{"formula": "InAg2Au2", "sg": "P3m1", "xc": "GGA-PBEsol", "formation enthalpy [eV per atom]": 0.01}
{"formula": "YCd2Si2", "sg": "P-3m1", "xc": "DFT-LDA", "formation enthalpy [eV per atom]": -0.20}
{"formula": "ScLi6K", "sg": "R-3m", "xc": "GGA-PBEsol", "formation enthalpy [eV per atom]": 0.20}
{"formula": "Co6ZrPtGe5", "sg": "P-6m2", "xc": "PET-OMat-S (machine-learned potential)", "formation enthalpy [eV per atom]": -0.25}
{"formula": "PtSnSe4", "case": "two-dimensional crystal", "xc": "PET-OMat-S (machine-learned potential)", "formation enthalpy [eV per atom]": -0.39}
{"formula": "MnAgCs2F6", "sg": "Fm-3m", "xc": "GGA-PBEsol", "formation enthalpy [eV per atom]": -2.34}
{"formula": "Ti4WN5", "sg": "Immm", "xc": "SevenNet-0 (machine-learned potential)", "formation enthalpy [eV per atom]": -1.45}
{"formula": "monoclinic TaBiBa2O6", "xc": "GGA-PBEsol", "remark": "doubtful: it includes the strain energy of another functional's geometry", "formation enthalpy [eV per atom]": -2.58}
{"formula": "Al2LuLaO6", "sg": "R32", "xc": "GGA-PBEsol", "formation enthalpy [eV per atom]": -3.39}
{"formula": "SnHf2Ba3O9", "sg": "P4/mmm", "xc": "MACE-MPA-0 (machine-learned potential)", "formation enthalpy [eV per atom]": -3.13}
{"formula": "MnCoAg2F7", "sg": "Imma", "xc": "PBE+U", "formation enthalpy [eV per atom]": -2.10}
{"formula": "MgOsO3", "sg": "R-3", "xc": "GGA-PBE", "formation enthalpy [eV per atom]": -1.51}
{"formula": "Sn2Au3Ag3", "sg": "R3m", "xc": "LAK", "remark": "doubtful: it includes the strain energy of another functional's geometry", "formation enthalpy [eV per atom]": 0.04}
{"formula": "ScBiO2Te", "sg": "I4mm", "xc": "GGA-PBEsol", "formation enthalpy [eV per atom]": -1.88}
{"formula": "PbSi5Ge6", "sg": "C2", "xc": "SevenNet-l3i5 (machine-learned potential)", "formation enthalpy [eV per atom]": 0.09}
{"formula": "VN", "sg": "P6_3/mmc", "xc": "GGA-PBE", "formation enthalpy [eV per atom]": -1.14, "experimental value": "VN (B1, Fm-3m): formation enthalpy -217.3 kJ/mol"}